AlBN2 in P-6m2 by optB86b-vdW => volume 11.1 Å³/atom
Y3Pd4 in R-3 by LAK => density of states within about 0.4 eV of the Fermi level 0.495 states/eV per atom
ordered Si0.125Ge0.875 in P-43m, (110) biaxial strain, ε = -1% by hybrid DFT (HSE06) => calculated band gap 0.72 eV
GeSi3O8 in Cmmm, -0.8% biaxial strain in the (001) plane by rigid-ion Morse (force field) => volume 8.5 Å³/atom
Nb3CN2 in Immm by revPBE (remark: doubtful: it includes the strain energy of another functional's geometry) => formation energy -0.92 eV/atom
MnFeCoNi5 in Pmm2, (001) biaxial strain, ε = -0.5% by DFT (PBEsol) => longest distance from Mn to its first shell of neighbours 2.500 Å, strain normal to the (001) plane 0.591 %
SnSi5Ge6 in P3m1, (0001) biaxial strain, ε = -1.5% by DFT (PBEsol) => energy relative to the unstrained cell 4.889 meV/atom, mean in-plane stress, positive in tension -2.435 GPa
Cs2Al2SO3 in R-3m by hybrid DFT (HSE06) => calculated smallest direct gap 4.819 eV
CoCu3 in Pmmm by DFT (PBE) => density of states within about 0.2 eV of the Fermi level 0.859 states/eV per atom, mean Fermi velocity 2.940 10⁵ m/s, spin polarisation near the Fermi level -64.68 %, largest spin moment on one atom 1.614 μB
ordered Ge0.5Si0.5O2 in Pmn2_1, +1.5% [001]/[100] shear strain by PBE+D3 => electron effective mass 0.36 m_e
B20 nickel monosilicide in P2_13 by DFT (PBE) => lattice constant a 4.518 Å, density 6.249 g/cm³, mean distance to the nearest neighbour 2.365 Å, shortest distance from Ni to its first shell of neighbours 2.365 Å, longest distance from Ni to its first shell of neighbours 2.450 Å [measured: NiSi (orthorhombic, Pnma): density 5.92 g/cm³ (theoretical density)]
CaAl2HfO6 in P4/mmm by MACE-MPA-0 (machine-learned potential) => lowest optical phonon at the zone centre (negative if imaginary) -178.9 cm⁻¹